formula, space group, case, method, remark, result
TiAl7, Fm-3m, -, hybrid DFT (HSE06), doubtful, G_Hill 31.97 GPa; E_VRH 86.46 GPa; second-order elastic constant C44 33.13 GPa; polycrystalline Poisson's ratio ν (Hill average) 0.352; polycrystalline longitudinal elastic wave velocity vl 6.761 km/s; isotropic aggregate VS 3.229 km/s
Na2YScTe4, P2/m, -, DFT (PBEsol), -, G_Hill 20.13 GPa; E_VRH 50.34 GPa; polycrystalline Poisson's ratio ν (Hill average) 0.250; polycrystalline longitudinal elastic wave velocity vl 3.523 km/s; isotropic aggregate VS 2.033 km/s
Nb4GeC3, P63/mmc, -, PET-OMAD-S (machine-learned potential), -, G_Hill 114.7 GPa; E_VRH 291.0 GPa; second-order elastic constant C11 350.1 GPa; second-order elastic constant C12 129.7 GPa; second-order elastic constant C13 160.1 GPa; second-order elastic constant C33 286.2 GPa
NiCu2Sn4, R-3m, -, MACE-MPA-0 (machine-learned potential), -, G_Hill 27.08 GPa; E_VRH 72.12 GPa; second-order elastic constant C11 102.4 GPa; second-order elastic constant C12 57.87 GPa; second-order elastic constant C13 53.07 GPa; second-order elastic constant C33 110.5 GPa
Sc4SnBiTe2, P2/m, -, MACE-MPA-0 (machine-learned potential), -, G_Hill 34.38 GPa; E_VRH 86.48 GPa; polycrystalline Poisson's ratio ν (Hill average) 0.258; polycrystalline longitudinal elastic wave velocity vl 4.174 km/s; isotropic aggregate VS 2.385 km/s; θD from elastic constants 265.7 K
CaPd5AlGa, Cmmm, -, PET-OMAD-S (machine-learned potential), -, G_Hill 51.63 GPa; E_VRH 136.2 GPa; largest normal-mode wavenumber at the simulation cell's Brillouin-zone center 353.2 cm^-1; E − E(I4mm ordering) -0.413 meV/atom; polycrystalline Poisson's ratio ν (Hill average) 0.319; polycrystalline longitudinal elastic wave velocity vl 4.643 km/s
Mg3Hg3Se4Te2, P3m1, -, PET-OMAD-S+D3(BJ) (machine-learned potential), -, G_Hill 10.85 GPa; E_VRH 30.22 GPa; second-order elastic constant C11 67.08 GPa; second-order elastic constant C12 41.18 GPa; second-order elastic constant C13 35.02 GPa; second-order elastic constant C33 68.77 GPa
La4In5O13, Pbam, -, SevenNet-0 (machine-learned potential), -, G_Hill 44.82 GPa; E_VRH 120.4 GPa; polycrystalline Poisson's ratio ν (Hill average) 0.343; polycrystalline longitudinal elastic wave velocity vl 5.200 km/s; isotropic aggregate VS 2.542 km/s; θD from elastic constants 348.2 K
Sr3In2O5Te, P4/mmm, -, DFT (r2SCAN), -, G_Hill 37.43 GPa; E_VRH 97.98 GPa; second-order elastic constant C11 157.1 GPa; second-order elastic constant C12 106.4 GPa; second-order elastic constant C13 47.51 GPa
Pt4Cu3AgSb8, P-3m1, -, MACE-MPA-0 (machine-learned potential), -, G_Hill 26.32 GPa; E_VRH 71.58 GPa; second-order elastic constant C11 121.6 GPa; second-order elastic constant C12 70.60 GPa; second-order elastic constant C13 59.51 GPa; second-order elastic constant C33 143.0 GPa
In4Al3P6Sb, R3m, on the lattice of In4Ga3P6Sb, DFT (r2SCAN), -, G_Hill 37.75 GPa; E_VRH 96.40 GPa; second-order elastic constant C11 128.8 GPa; second-order elastic constant C12 46.21 GPa; second-order elastic constant C13 39.11 GPa
Sr2Cu2Cr2TeS5, Pm, -, DFT (PBEsol), -, G_Hill 32.89 GPa; E_VRH 83.92 GPa; largest atomic spin magnetic moment 2.818 μB; polycrystalline Poisson's ratio ν (Hill average) 0.276; polycrystalline longitudinal elastic wave velocity vl 4.672 km/s; isotropic aggregate VS 2.599 km/s
WRhNi2, P4/mmm, on the lattice of TaRhNi2, PET-OMat-S (machine-learned potential), -, G_Hill 72.62 GPa; E_VRH 196.6 GPa; second-order elastic constant C11 311.4 GPa; second-order elastic constant C12 208.9 GPa; second-order elastic constant C13 178.1 GPa; second-order elastic constant C33 270.7 GPa
Y3In3ZrTe8, R-3m, -, DFT (PBEsol), -, G_Hill 21.94 GPa; E_VRH 52.17 GPa; second-order elastic constant C11 57.12 GPa; second-order elastic constant C12 12.00 GPa; second-order elastic constant C13 15.85 GPa; second-order elastic constant C33 50.12 GPa
UCoP2, I4/mmm, -, PET-OMat-S (machine-learned potential), -, G_Hill 70.20 GPa; E_VRH 177.4 GPa; second-order elastic constant C11 227.2 GPa; second-order elastic constant C12 52.56 GPa; second-order elastic constant C13 104.5 GPa; second-order elastic constant C33 151.1 GPa
Ni2AuCuIn8, P422, -, PET-OMat-S (machine-learned potential), -, G_Hill 13.79 GPa; E_VRH 38.76 GPa; second-order elastic constant C11 96.24 GPa; second-order elastic constant C12 50.23 GPa; second-order elastic constant C13 55.95 GPa; second-order elastic constant C33 97.98 GPa